Within DFT-PBEsol, BeCl2 (P3121) is found to have a Hill shear modulus of 14.34 GPa, a modulus of elasticity (Hill average) of 35.31 GPa, an elastic modulus C11 of 31.29 GPa, an elastic modulus C12 of 12.89 GPa and an elastic modulus C13 of 12.87 GPa.
ordered Cs0.75K0.25H (Pm-3m) was studied in PET-OMAD-S (machine-learned potential), where its Hill shear modulus equals 7.82 GPa, its modulus of elasticity (Hill average) equals 19.49 GPa, its largest normal-mode wavenumber at the simulation cell's Brillouin-zone center equals 641.4 cm^-1, its Hill-averaged Poisson ratio equals 0.246, its longitudinal wave speed cL in a polycrystal equals 2.700 km/s and its speed of sound (shear waves, polycrystal) equals 1.566 km/s.
Sn2SiO4 (Fd-3m) was studied in DFT-PBEsol, where its Hill shear modulus equals 26.18 GPa, its modulus of elasticity (Hill average) equals 73.67 GPa, its elastic modulus C11 equals 182.8 GPa, its elastic modulus C12 equals 106.0 GPa, its elastic modulus C44 equals 20.17 GPa and its Hill-averaged Poisson ratio equals 0.407.
MgZnAl4O8 (F-43m) was studied in DFT-PBEsol, where its Hill shear modulus equals 101.6 GPa, its modulus of elasticity (Hill average) equals 260.1 GPa, its largest normal-mode wavenumber at the simulation cell's Brillouin-zone center equals 750.2 cm^-1, its mixing energy relative to MgAl2O4 and ZnAl2O4 in the Fd-3m structure equals -1.772 meV/atom, its Hill-averaged Poisson ratio equals 0.280 and its longitudinal wave speed cL in a polycrystal equals 9.041 km/s.
alpha-CsCl (Pm-3m) (at 3 GPa) was studied in PET-OMAD-S (machine-learned potential), where its Hill shear modulus equals 17.52 GPa, its modulus of elasticity (Hill average) equals 44.62 GPa, its elastic modulus C11 equals 53.50 GPa, its elastic modulus C12 equals 22.50 GPa, its elastic modulus C44 equals 19.01 GPa and its Hill-averaged Poisson ratio equals 0.274. In the lab, CsCl (CsCl type, Pm-3m) at ambient pressure shows a C11 of 36.64 GPa (single crystal, 298 K, adiabatic), a C12 of 8.82 GPa (single crystal, 298 K) and a Poisson's ratio of 0.266 (298 K, Hill average from single-crystal constants, ultrasonic pulse). In the lab, CsCl (Pm-3m) at ambient pressure shows a shear modulus of 10.1 GPa (298 K, Hill average of single-crystal elastic constants, ultrasonic) and a C44 of 8 GPa (single crystal, 293 K, ultrasonic). In the lab, CsCl (cubic, Pm-3m) at ambient pressure shows a Young's modulus of 25 GPa (polycrystal, 293 K).
TaTiCo6 (P-6m2) was studied in DFT-PBEsol, where its Hill shear modulus equals 123.8 GPa, its modulus of elasticity (Hill average) equals 319.8 GPa, its elastic modulus C11 equals 421.3 GPa, its elastic modulus C12 equals 187.9 GPa, its elastic modulus C13 equals 151.2 GPa and its elastic modulus C33 equals 486.6 GPa.
Mo2NbCN2 (P3m1) was studied in PET-OMat-S (machine-learned potential), where its Hill shear modulus equals 189.4 GPa, its modulus of elasticity (Hill average) equals 477.0 GPa, its elastic modulus C11 equals 570.3 GPa, its elastic modulus C12 equals 193.9 GPa, its elastic modulus C13 equals 182.9 GPa and its elastic modulus C33 equals 719.7 GPa.
Within SevenNet-l3i5 (machine-learned potential), W3Re2 (R-3m) is found to have a Hill shear modulus of 89.40 GPa, a modulus of elasticity (Hill average) of 246.5 GPa, an elastic modulus C11 of 527.7 GPa, an elastic modulus C12 of 273.7 GPa, an elastic modulus C13 of 222.6 GPa and an elastic modulus C33 of 558.0 GPa.